Computed values

DFT (r2SCAN) gives the point defect Mo_Os^× in LiMoOsAl (F-43m) (32-atom simulation cell, with respect to the elemental phases) an energy of formation of 2.00 eV.
DFT (r2SCAN) gives the point defect Pt_Ir in B2 IrAl (1 of 16 replaced) a substitutional energy of 0.62 eV.
HISS+SOC gives a (100)-oriented surface of CsLi2Sb (Pmmn) (4.8 Å thin film) a computed lowest direct bandgap of 1.688 eV.
hybrid DFT (HSE06) predicts that YZnSbO (P4/nmm) has a computed lowest direct bandgap of 1.257 eV.